compound  system  method  remark  result
the aqueous cleavage of the Ge-O bond of Ge(OH)3-OSiH3 (a cluster model of SiGe's oxide) by water  6 further explicit waters, in pure water, associative path  ωB97M-V/SMD//B3LYP-D4  this method missed its lab check  Gibbs energy of the reactant complex relative to the separated reactants (25 °C) 13.9 kJ/mol; Gibbs energy of the first intermediate relative to the separated reactants (adduct, 25 °C) 23.8 kJ/mol; Gibbs energy of the second intermediate relative to the separated reactants (adduct, 25 °C) 39.5 kJ/mol; Gibbs energy of the third transition state relative to the separated reactants (H transfer, 25 °C) 44.0 kJ/mol; Gibbs energy of the third intermediate relative to the separated reactants (adduct, 25 °C) 40.3 kJ/mol; Gibbs energy of the fourth transition state relative to the separated reactants (Ge-O breaks, 25 °C) 40.9 kJ/mol
aqueous cleavage of the Si-O bond of Si(OH)2-O in the ring Si(OH)2O(SiH2O)4 (a cluster model of SiO2) by HO2⁻ (keeping its O-O bond)  3 further explicit waters, etchant at 1 mol/L, associative path  PBE0-D3(BJ)/SMD//B3LYP-D4  this method missed its lab check  Gibbs energy of the reactant complex relative to the separated reactants (25 °C) -20.0 kJ/mol; Gibbs energy of the first transition state relative to the separated reactants (Si-O forms, 25 °C) 24.2 kJ/mol; Gibbs energy of the intermediate relative to the separated reactants (adduct, 25 °C) -0.5 kJ/mol; Gibbs energy of the second transition state relative to the separated reactants (Si-O breaks, 25 °C) 40.0 kJ/mol; Gibbs energy of the product complex relative to the separated reactants (25 °C) -2.0 kJ/mol
the aqueous cleavage of the Si-Si bond of SiH3-SiH3 (a cluster model of silicon) by HF  4 further explicit waters, etchant at 1 mol/L, associative path  r2SCAN-D4/SMD//B3LYP-D4  this method missed its lab check  Gibbs energy of the reactant complex relative to the separated reactants (25 °C) 28.2 kJ/mol; Gibbs energy of the first transition state relative to the separated reactants (Si-F forms and 2 H transfers, 25 °C) 81.0 kJ/mol; Gibbs energy of the intermediate relative to the separated reactants (adduct, 25 °C) 75.1 kJ/mol; Gibbs energy of the product complex relative to the separated reactants (25 °C) -45.2 kJ/mol
splitting of the Ta–N bond of TaO(OH)$_{2}$-NHTaO(OH)$_{2}$ (a molecular model of the oxidised surface of tantalum nitride) on reaction with HCl in water  3 further explicit waters, etchant at 1 mol/L, its parts already together, a path on which the metal first binds the new group  LC-ωPBE-D3(BJ)/SMD//B3LYP-D4  this method missed its lab check; includes the metal's uptake of water; the metal may hold too few waters; forms with a further bridge, which can be much lower, were left out  Gibbs energy of the reactant complex relative to the separated reactants (25 °C) -128.9 kJ/mol; Gibbs energy of the first transition state relative to the separated reactants (Ta-Cl forms, 25 °C) -116.4 kJ/mol; Gibbs energy of the intermediate relative to the separated reactants (with the bond whole and a new group other than water on the metal, 25 °C) -144.9 kJ/mol; Gibbs energy of the second transition state relative to the separated reactants (Ta-N breaks and H transfer, 25 °C) -93.9 kJ/mol; Gibbs energy of the product complex relative to the separated reactants (25 °C) -193.7 kJ/mol
Al–N bond cleavage in Al(OH)$_{2}$(H$_{2}$O)-NH$_{2}$ (a cluster model of AlN) by OH⁻ in aqueous solution  3 further explicit waters, etchant at 1 mol/L, hydrolysis  PBE0-D3(BJ)/SMD//B3LYP-D4  this method missed its lab check; includes the metal's uptake of water; the metal may hold too few waters  Gibbs energy of the reactant complex relative to the separated reactants (25 °C) -9.5 kJ/mol; Gibbs energy of the transition state relative to the separated reactants (Al-N breaks, 25 °C) -6.1 kJ/mol; Gibbs energy of the product complex relative to the separated reactants (25 °C) -26.7 kJ/mol
the aqueous cleavage of the Si-N bond of SiF3-NHSiH3 (a cluster model of silicon nitride) by HF2⁻  2 further explicit waters, etchant at 1 mol/L, associative path  r2SCAN-D4/SMD//B3LYP-D4  this method missed its lab check  Gibbs energy of the reactant complex relative to the separated reactants (25 °C) 16.2 kJ/mol; Gibbs energy of the first transition state relative to the separated reactants (Si-F forms and H transfer, 25 °C) 16.6 kJ/mol; Gibbs energy of the first intermediate relative to the separated reactants (adduct, 25 °C) -22.1 kJ/mol; Gibbs energy of the second intermediate relative to the separated reactants (adduct, 25 °C) -8.4 kJ/mol; Gibbs energy of the third intermediate relative to the separated reactants (adduct, 25 °C) -61.3 kJ/mol; Gibbs energy of the fourth transition state relative to the separated reactants (Si-N breaks, 25 °C) -30.0 kJ/mol
silicon nitride wet-etch step in which water, aided by H$_{3}$PO$_{4}$, cleaves the Si-N bond of the model cluster SiF$_{3}$-NHSi(NH$_{2}$)$_{3}$ in aqueous solution  3 further explicit waters, etchant at 1 mol/L, associative path  ωB97M-V/C-PCM//B3LYP-D4  this method missed its lab check  Gibbs energy of the reactant complex relative to the separated reactants (25 °C) 8.4 kJ/mol; Gibbs energy of the first transition state relative to the separated reactants (Si-O forms, 25 °C) 17.6 kJ/mol; Gibbs energy of the first intermediate relative to the separated reactants (adduct, 25 °C) 9.8 kJ/mol; Gibbs energy of the second transition state relative to the separated reactants (H transfer, 25 °C) 12.8 kJ/mol; Gibbs energy of the second intermediate relative to the separated reactants (adduct, 25 °C) -35.4 kJ/mol; Gibbs energy of the third transition state relative to the separated reactants (H transfer, 25 °C) -11.6 kJ/mol
Mo–N bond-breaking step in wet etching of surface-oxidized molybdenum nitride by aqueous H$_{2}$O$_{2}$ (MoO$_{2}$(OH)-NHMoO$_{2}$OH cluster, no O–O scission)  3 further explicit waters, etchant at 1 mol/L, a path on which the metal first binds the new group  PBE0-D3(BJ)/SMD//B3LYP-D4  this method missed its lab check; includes the metal's uptake of water; the metal may hold too few waters; forms with a further bridge, which can be much lower, were left out  Gibbs energy of the reactant complex relative to the separated reactants (25 °C) 6.0 kJ/mol; Gibbs energy of the first transition state relative to the separated reactants (Mo-O forms, 25 °C) 7.6 kJ/mol; Gibbs energy of the first intermediate relative to the separated reactants (with the bond whole and a new group other than water on the metal, 25 °C) -3.5 kJ/mol; Gibbs energy of the second transition state relative to the separated reactants (H transfer, 25 °C) 5.0 kJ/mol; Gibbs energy of the second intermediate relative to the separated reactants (with the bond whole and a new group other than water on the metal, 25 °C) -6.2 kJ/mol; Gibbs energy of the third transition state relative to the separated reactants (Mo-N breaks, 25 °C) -5.2 kJ/mol
the aqueous cleavage of the Ti-O bond of Ti(OSiH3)2(OH)-OSiH3 (a cluster model of a silicate of Ti) by acid hydrolysis with H3O⁺  3 further explicit waters, etchant at 1 mol/L, hydrolysis  ωB97M-V/SMD//B3LYP-D4  this method missed its lab check; includes the metal's uptake of water; the metal may hold too few waters; forms with a further bridge, which can be much lower, were left out  Gibbs energy of the reactant complex relative to the separated reactants (25 °C) -6.5 kJ/mol; Gibbs energy of the transition state relative to the separated reactants (Ti-O breaks, 25 °C) 50.7 kJ/mol; Gibbs energy of the product complex relative to the separated reactants (25 °C) 24.6 kJ/mol
Si–Ge bond cleavage in SiH$_{2}$(GeH$_{3}$)-GeH$_{3}$ (a cluster model of SiGe) by OH⁻ in aqueous solution  no further explicit waters, etchant at 1 mol/L, associative path  ωB97M-V/C-PCM//B3LYP-D4  this method missed its lab check; with so few waters the separated reactants lie too high, so the etchant seems too reactive  Gibbs energy of the reactant complex relative to the separated reactants (25 °C) 18.0 kJ/mol; Gibbs energy of the first transition state relative to the separated reactants (Si-O forms, 25 °C) 15.3 kJ/mol; Gibbs energy of the first intermediate relative to the separated reactants (adduct, 25 °C) -54.6 kJ/mol; Gibbs energy of the second transition state relative to the separated reactants (Si-Ge breaks, 25 °C) -51.6 kJ/mol; Gibbs energy of the second intermediate relative to the separated reactants (with the bond broken and a new group on the center, 25 °C) -87.3 kJ/mol; Gibbs energy of the third transition state relative to the separated reactants (H transfer, 25 °C) -59.3 kJ/mol
the aqueous cleavage of the Zn-Te bond of Zn(OH)(H2O)2-TeH (a cluster model of ZnTe) by HF  3 further explicit waters, etchant at 1 mol/L, a path on which the metal first binds the new group  PBE0-D3(BJ)/SMD//B3LYP-D4  this method missed its lab check; includes the metal's uptake of water; the metal may hold too few waters  Gibbs energy of the reactant complex relative to the separated reactants (25 °C) -41.1 kJ/mol; Gibbs energy of the first transition state relative to the separated reactants (Zn-F forms, 25 °C) -2.8 kJ/mol; Gibbs energy of the intermediate relative to the separated reactants (with the bond whole and a new group other than water on the metal, 25 °C) -40.7 kJ/mol; Gibbs energy of the product complex relative to the separated reactants (25 °C) 4.8 kJ/mol
aqueous cleavage of the Al-O bond of Al(OH)2(H2O)-OSi(OH)3 (a cluster model of a silicate of Al) by two HF  3 further explicit waters, etchant at 1 mol/L, its parts already together, a path on which the metal first binds the new group  r2SCAN-D4/SMD//B3LYP-D4  this method missed its lab check; includes the metal's uptake of water; the metal may hold too few waters; forms with a further bridge, which can be much lower, were left out  Gibbs energy of the reactant complex relative to the separated reactants (25 °C) -46.0 kJ/mol
Si–N bond cleavage by F⁻ in the silicon nitride cluster model Si(NH$_{2}$)$_{2}$(OH)-NHSiH$_{3}$ in aqueous solution  1 further explicit water, etchant at 1 mol/L, associative path  ωB97M-V/SMD//B3LYP-D4  this method missed its lab check; with so few waters the separated reactants lie too high, so the etchant seems too reactive  Gibbs energy of the reactant complex relative to the separated reactants (25 °C) -1.5 kJ/mol; Gibbs energy of the first transition state relative to the separated reactants (Si-F forms, 25 °C) 22.2 kJ/mol; Gibbs energy of the first intermediate relative to the separated reactants (adduct, 25 °C) 6.4 kJ/mol; Gibbs energy of the second transition state relative to the separated reactants (H transfer, 25 °C) 45.9 kJ/mol; Gibbs energy of the second intermediate relative to the separated reactants (adduct, 25 °C) 45.5 kJ/mol; Gibbs energy of the product complex relative to the separated reactants (25 °C) -7.9 kJ/mol
oxidation of SiF$_{3}$-CH$_{2}$SiH$_{3}$ at its Si-C bond by HO$_{2}$⁻ ion in water (cluster model of SiC or SiCO)  3 further explicit waters, etchant at 1 mol/L, multistep oxidation  r2SCAN-D4/SMD//B3LYP-D4  this method missed its lab check  Gibbs energy of the reactant complex relative to the separated reactants (25 °C) 25.3 kJ/mol; Gibbs energy of the first intermediate relative to the separated reactants (adduct, 25 °C) -33.2 kJ/mol; Gibbs energy of the second transition state relative to the separated reactants (Si-O forms, 25 °C) -8.5 kJ/mol; Gibbs energy of the second intermediate relative to the separated reactants (adduct, 25 °C) -9.3 kJ/mol; Gibbs energy of the third transition state relative to the separated reactants (C-O forms, Si-C breaks, O-O breaks and H transfer, 25 °C) 40.4 kJ/mol; Gibbs energy of the product complex relative to the separated reactants (25 °C) -356.5 kJ/mol
Ga–N bond cleavage in GaCl$_{2}$(H$_{2}$O)-NHGa(OH)$_{2}$(H$_{2}$O) (a cluster model of GaN) by HF$_{2}$⁻ in aqueous solution  3 further explicit waters, etchant at 1 mol/L, a path on which the metal first binds the new group  ωB97M-V/C-PCM//B3LYP-D4  this method missed its lab check; includes the metal's uptake of water; the metal may hold too few waters; forms with a further bridge, which can be much lower, were left out  Gibbs energy of the reactant complex relative to the separated reactants (25 °C) -0.6 kJ/mol; Gibbs energy of the first transition state relative to the separated reactants (Ga-F forms, 25 °C) 14.7 kJ/mol; Gibbs energy of the first intermediate relative to the separated reactants (with the bond whole and a new group other than water on the metal, 25 °C) -18.6 kJ/mol; Gibbs energy of the second transition state relative to the separated reactants (Ga-F forms and 2 H transfers, 25 °C) -8.3 kJ/mol; Gibbs energy of the second intermediate relative to the separated reactants (with the bond whole and a new group other than water on the metal, 25 °C) -31.6 kJ/mol; Gibbs energy of the third transition state relative to the separated reactants (Ga-N breaks, 25 °C) 11.3 kJ/mol
aqueous GeH(SiH$_{3}$)$_{2}$-SiH$_{3}$ + HF + H$_{3}$O⁺ reaction (Ge–Si cleavage, SiGe cluster model)  3 further explicit waters, etchant at 1 mol/L, its parts already together, dissociative path  ωB97M-V/C-PCM//B3LYP-D4  this method missed its lab check  Gibbs energy of the reactant complex relative to the separated reactants (25 °C) 44.5 kJ/mol; Gibbs energy of the first transition state relative to the separated reactants (Ge-Si breaks and 2 H transfers, 25 °C) 191.9 kJ/mol; Gibbs energy of the intermediate relative to the separated reactants (with the bond broken and nothing in its place, 25 °C) 134.3 kJ/mol; Gibbs energy of the second transition state relative to the separated reactants (Ge-F forms, 25 °C) 153.3 kJ/mol; Gibbs energy of the product complex relative to the separated reactants (25 °C) 35.1 kJ/mol
Ge-Cl bond of Ge(OH)$_{3}$-Cl cleaved by HF with H$_{3}$O⁺ in water  3 further explicit waters, etchant at 1 mol/L, its parts already together, associative path  ωB97M-V/SMD//B3LYP-D4  this method missed its lab check  Gibbs energy of the reactant complex relative to the separated reactants (25 °C) 24.1 kJ/mol
F⁻ attack on a TaO(OH)$_{2}$-OTaO(OH)$_{2}$ cluster representing Ta$_{2}$O$_{5}$ with Ta–O bond rupture in aqueous medium  1 further explicit water, etchant at 1 mol/L, a path on which the metal first binds the new group  ωB97M-V/SMD//B3LYP-D4  this method missed its lab check; includes the metal's uptake of water; the metal may hold too few waters; with so few waters the separated reactants lie too high, so the etchant seems too reactive; forms with a further bridge, which can be much lower, were left out  Gibbs energy of the reactant complex relative to the separated reactants (25 °C) -42.0 kJ/mol; Gibbs energy of the intermediate relative to the separated reactants (with the bond whole and a new group other than water on the metal, 25 °C) -103.5 kJ/mol; Gibbs energy of the second transition state relative to the separated reactants (Ta-O breaks, 25 °C) -56.6 kJ/mol; Gibbs energy of the product complex relative to the separated reactants (25 °C) -59.0 kJ/mol
aqueous SiF$_{3}$-N(CH$_{3}$)$_{2}$ + H$_{3}$PO$_{4}$ reaction (Si–N cleavage, SiCN cluster model)  3 further explicit waters, etchant at 1 mol/L, associative path  PBE0-D3(BJ)/SMD//B3LYP-D4  this method missed its lab check  Gibbs energy of the reactant complex relative to the separated reactants (25 °C) 26.1 kJ/mol; Gibbs energy of the first transition state relative to the separated reactants (Si-O forms and 4 H transfers, 25 °C) 31.1 kJ/mol; Gibbs energy of the first intermediate relative to the separated reactants (adduct, 25 °C) -50.6 kJ/mol; Gibbs energy of the second transition state relative to the separated reactants (Si-O forms, 25 °C) -19.5 kJ/mol; Gibbs energy of the second intermediate relative to the separated reactants (adduct, 25 °C) -55.2 kJ/mol; Gibbs energy of the third intermediate relative to the separated reactants (adduct, 25 °C) -52.4 kJ/mol
aqueous-phase Zn–O bond scission by HCl in the Zn(OH)(H$_{2}$O)$_{2}$–OSn(OH)$_{3}$ cluster model of In-, Ga-, Zn- or Sn-based oxides (IGZO, ITO, etc.)  3 further explicit waters, etchant at 1 mol/L, its parts already together, a path on which the metal first binds the new group  ωB97M-V/SMD//B3LYP-D4  this method missed its lab check; includes the metal's uptake of water; the metal may hold too few waters; forms with a further bridge, which can be much lower, were left out  Gibbs energy of the reactant complex relative to the separated reactants (25 °C) -142.0 kJ/mol; Gibbs energy of the first transition state relative to the separated reactants (Zn-Cl forms, 25 °C) -133.5 kJ/mol; Gibbs energy of the intermediate relative to the separated reactants (with the bond whole and a new group other than water on the metal, 25 °C) -162.7 kJ/mol; Gibbs energy of the second transition state relative to the separated reactants (Zn-O breaks, 25 °C) -132.6 kJ/mol; Gibbs energy of the product complex relative to the separated reactants (25 °C) -155.9 kJ/mol
Ge–Ge oxidation in Ge(GeH$_{3}$)(OH)F–GeH$_{3}$ (Ge cluster model) by HO$_{2}$⁻(aq)  3 further explicit waters, etchant at 1 mol/L, multistep oxidation  PBE0-D3(BJ)/SMD//B3LYP-D4  this method missed its lab check  Gibbs energy of the reactant complex relative to the separated reactants (25 °C) -4.7 kJ/mol; Gibbs energy of the first transition state relative to the separated reactants (Ge-O forms, 25 °C) 19.5 kJ/mol; Gibbs energy of the intermediate relative to the separated reactants (adduct, 25 °C) -8.7 kJ/mol; Gibbs energy of the second transition state relative to the separated reactants (Ge-O forms, Ge-Ge breaks and O-O breaks, 25 °C) 46.5 kJ/mol; Gibbs energy of the product complex relative to the separated reactants (25 °C) -369.7 kJ/mol
Sc–N bond cleavage in ScF$_{2}$(H$_{2}$O)-NHSc(OH)$_{2}$(H$_{2}$O) (a cluster model of ScN) by HF$_{2}$⁻ in aqueous solution  3 further explicit waters, etchant at 1 mol/L, a path on which the metal first binds the new group  r2SCAN-D4/SMD//B3LYP-D4  this method missed its lab check; includes the metal's uptake of water; the metal may hold too few waters; forms with a further bridge, which can be much lower, were left out  Gibbs energy of the reactant complex relative to the separated reactants (25 °C) -87.2 kJ/mol; Gibbs energy of the first transition state relative to the separated reactants (Sc-F forms, 25 °C) -64.4 kJ/mol; Gibbs energy of the first intermediate relative to the separated reactants (with the bond whole and a new group other than water on the metal, 25 °C) -119.6 kJ/mol; Gibbs energy of the second transition state relative to the separated reactants (Sc-F forms, 25 °C) -92.6 kJ/mol; Gibbs energy of the second intermediate relative to the separated reactants (with the bond whole and a new group other than water on the metal, 25 °C) -137.0 kJ/mol; Gibbs energy of the third transition state relative to the separated reactants (Sc-N breaks and H transfer, 25 °C) -103.9 kJ/mol
Zr-N scission by HF$_{2}$⁻ at an oxidized Zr nitride surface (aqueous, cluster model ZrF$_{3}$-NH$_{2}$)  3 further explicit waters, etchant at 1 mol/L, a path on which the metal first binds the new group  DLPNO-CCSD(T)/CBS//B3LYP-D4 plus ωB97M-V/SMD solvation  this method missed its lab check; includes the metal's uptake of water; the metal may hold too few waters  Gibbs energy of the reactant complex relative to the separated reactants (25 °C) -143.1 kJ/mol; Gibbs energy of the first transition state relative to the separated reactants (Zr-F forms and H transfer, 25 °C) -116.7 kJ/mol; Gibbs energy of the first intermediate relative to the separated reactants (with the bond whole and a new group other than water on the metal, 25 °C) -176.6 kJ/mol; Gibbs energy of the second transition state relative to the separated reactants (Zr-F forms, 25 °C) -153.7 kJ/mol; Gibbs energy of the second intermediate relative to the separated reactants (with the bond whole and a new group other than water on the metal, 25 °C) -218.9 kJ/mol; Gibbs energy of the third transition state relative to the separated reactants (Zr-N breaks, 25 °C) -170.3 kJ/mol
the aqueous cleavage of the Si-N bond of Si(NH2)(OH)2-N(SiH3)2 (a cluster model of silicon nitride) by H2PO4⁻  3 further explicit waters, etchant at 1 mol/L, associative path  LC-ωPBE-D3(BJ)/SMD//B3LYP-D4  this method missed its lab check  Gibbs energy of the reactant complex relative to the separated reactants (25 °C) 5.3 kJ/mol; Gibbs energy of the first transition state relative to the separated reactants (Si-O forms, 25 °C) 22.0 kJ/mol; Gibbs energy of the first intermediate relative to the separated reactants (adduct, 25 °C) -21.2 kJ/mol; Gibbs energy of the second transition state relative to the separated reactants (H transfer, 25 °C) 11.3 kJ/mol; Gibbs energy of the second intermediate relative to the separated reactants (adduct, 25 °C) 10.2 kJ/mol; Gibbs energy of the third transition state relative to the separated reactants (Si-N breaks, 25 °C) 20.5 kJ/mol
the aqueous cleavage of the Si-N bond of Si(NH2)2(OH)-NH2 (a cluster model of silicon nitride) by H2PO4⁻  3 further explicit waters, etchant at 1 mol/L, associative path  ωB97M-V/C-PCM//B3LYP-D4  this method missed its lab check  Gibbs energy of the reactant complex relative to the separated reactants (25 °C) 20.1 kJ/mol; Gibbs energy of the first transition state relative to the separated reactants (Si-O forms, 25 °C) 38.0 kJ/mol; Gibbs energy of the intermediate relative to the separated reactants (adduct, 25 °C) -21.4 kJ/mol; Gibbs energy of the second transition state relative to the separated reactants (Si-N breaks, 25 °C) -11.1 kJ/mol; Gibbs energy of the product complex relative to the separated reactants (25 °C) -52.8 kJ/mol
HF$_{2}$⁻ attack with Si–N bond breaking at the SiF$_{2}$-NH site of a SiF$_{2}$NH(SiH$_{2}$NH) ring cluster representing silicon nitride in aqueous medium  3 further explicit waters, etchant at 1 mol/L, associative path  PBE0-D3(BJ)/SMD//B3LYP-D4  this method missed its lab check  Gibbs energy of the reactant complex relative to the separated reactants (25 °C) 26.0 kJ/mol; Gibbs energy of the first intermediate relative to the separated reactants (adduct, 25 °C) -11.4 kJ/mol; Gibbs energy of the second transition state relative to the separated reactants (2 H transfers, 25 °C) -14.1 kJ/mol; Gibbs energy of the second intermediate relative to the separated reactants (adduct, 25 °C) -62.8 kJ/mol; Gibbs energy of the third intermediate relative to the separated reactants (adduct, 25 °C) -64.2 kJ/mol; Gibbs energy of the third transition state relative to the separated reactants (Si-N breaks, 25 °C) -58.4 kJ/mol
Si–N scission of a water-solvated silicon nitride cluster (Si(NHSiH$_{3}$)$_{3}$-NH$_{2}$) by H$_{3}$PO$_{4}$ in combination with the H$_{3}$O⁺ cation  3 further explicit waters, etchant at 1 mol/L, its parts already together, associative path  PBE0-D3(BJ)/SMD//B3LYP-D4  this method missed its lab check  Gibbs energy of the reactant complex relative to the separated reactants (25 °C) -15.3 kJ/mol; Gibbs energy of the first transition state relative to the separated reactants (Si-O forms, 25 °C) -5.5 kJ/mol; Gibbs energy of the first intermediate relative to the separated reactants (adduct, 25 °C) -22.8 kJ/mol; Gibbs energy of the second transition state relative to the separated reactants (H transfer, 25 °C) -26.6 kJ/mol; Gibbs energy of the second intermediate relative to the separated reactants (adduct, 25 °C) -45.9 kJ/mol; Gibbs energy of the third transition state relative to the separated reactants (Si-N breaks, 25 °C) -28.3 kJ/mol
aqueous-phase oxidation of Si(SiH$_{3}$)F$_{2}$-SiH$_{3}$ (a model cluster for silicon) by HO$_{2}$⁻ at the Si-Si bond  1 further explicit water, etchant at 1 mol/L, multistep oxidation  ωB97M-V/C-PCM//B3LYP-D4  this method missed its lab check; with so few waters the separated reactants lie too high, so the etchant seems too reactive  Gibbs energy of the reactant complex relative to the separated reactants (25 °C) 13.6 kJ/mol; Gibbs energy of the first intermediate relative to the separated reactants (adduct, 25 °C) -7.8 kJ/mol; Gibbs energy of the second transition state relative to the separated reactants (Si-O forms and Si-O breaks, 25 °C) -6.8 kJ/mol; Gibbs energy of the second intermediate relative to the separated reactants (with the bond whole, 25 °C) -24.3 kJ/mol; Gibbs energy of the third transition state relative to the separated reactants (Si-O forms and Si-O breaks, 25 °C) -14.7 kJ/mol; Gibbs energy of the third intermediate relative to the separated reactants (adduct, 25 °C) -76.1 kJ/mol
borosilicate glass B-O scission by OH⁻ (aqueous, cluster model B(OH)$_{2}$-OSi(OH)$_{3}$)  1 further explicit water, etchant at 1 mol/L, associative path  r2SCAN-D4/SMD//B3LYP-D4  this method missed its lab check; with so few waters the separated reactants lie too high, so the etchant seems too reactive  Gibbs energy of the reactant complex relative to the separated reactants (25 °C) -50.1 kJ/mol; Gibbs energy of the first transition state relative to the separated reactants (B-O forms and 2 H transfers, 25 °C) -19.9 kJ/mol; Gibbs energy of the intermediate relative to the separated reactants (adduct, 25 °C) -53.4 kJ/mol; Gibbs energy of the second transition state relative to the separated reactants (B-O breaks, 25 °C) -7.0 kJ/mol; Gibbs energy of the product complex relative to the separated reactants (25 °C) -51.5 kJ/mol
Si-O bond-breaking step in the wet etch of Si(CH$_{3}$)(OH)$_{2}$-OSi(OH)$_{3}$ (low-k organosilicate glass cluster model) by aqueous HF with HCl  3 further explicit waters, etchant at 1 mol/L, its parts already together, associative path  ωB97M-V/SMD//B3LYP-D4  this method missed its lab check  Gibbs energy of the reactant complex relative to the separated reactants (25 °C) 9.7 kJ/mol; Gibbs energy of the first transition state relative to the separated reactants (Si-F forms and 2 H transfers, 25 °C) 42.3 kJ/mol; Gibbs energy of the first intermediate relative to the separated reactants (adduct, 25 °C) 31.2 kJ/mol; Gibbs energy of the second transition state relative to the separated reactants (H transfer, 25 °C) 40.6 kJ/mol; Gibbs energy of the second intermediate relative to the separated reactants (adduct, 25 °C) 34.9 kJ/mol; Gibbs energy of the product complex relative to the separated reactants (25 °C) -2.6 kJ/mol
aqueous cleavage of the Ta-O bond of TaO(OH)$_{2}$-OTaO(OH)$_{2}$ (a cluster model of Ta$_{2}$O$_{5}$) by oxalic acid  3 further explicit waters, etchant at 1 mol/L, a path on which the metal first binds the new group  PBE0-D3(BJ)/SMD//B3LYP-D4  this method missed its lab check; includes the metal's uptake of water; the metal may hold too few waters; forms with a further bridge, which can be much lower, were left out  Gibbs energy of the reactant complex relative to the separated reactants (25 °C) -68.2 kJ/mol; Gibbs energy of the first transition state relative to the separated reactants (Ta-O forms, 25 °C) -61.9 kJ/mol; Gibbs energy of the first intermediate relative to the separated reactants (with the bond whole and a new group other than water on the metal, 25 °C) -91.0 kJ/mol; Gibbs energy of the second transition state relative to the separated reactants (Ta-O forms, 25 °C) -53.4 kJ/mol; Gibbs energy of the second intermediate relative to the separated reactants (with the bond whole and a new group other than water on the metal, 25 °C) -129.9 kJ/mol; Gibbs energy of the third transition state relative to the separated reactants (2 H transfers, 25 °C) -71.8 kJ/mol
aqueous-phase rupture of the Ge–Si linkage in GeH$_{2}$(OH)-SiH$_{3}$, a cluster mimicking SiGe, by OH⁻ in the presence of N(CH$_{3}$)$_{4}$⁺  3 further explicit waters, etchant at 1 mol/L, its parts already together, associative path  LC-ωPBE-D3(BJ)/SMD//B3LYP-D4  this method missed its lab check  Gibbs energy of the reactant complex relative to the separated reactants (25 °C) 5.8 kJ/mol; Gibbs energy of the first transition state relative to the separated reactants (Ge-O forms and H transfer, 25 °C) 33.6 kJ/mol; Gibbs energy of the first intermediate relative to the separated reactants (adduct, 25 °C) 31.6 kJ/mol; Gibbs energy of the second transition state relative to the separated reactants (Ge-Si breaks, 25 °C) 98.7 kJ/mol; Gibbs energy of the second intermediate relative to the separated reactants (with the bond broken and a new group on the center, 25 °C) 79.7 kJ/mol; Gibbs energy of the third transition state relative to the separated reactants (H transfer, 25 °C) 89.4 kJ/mol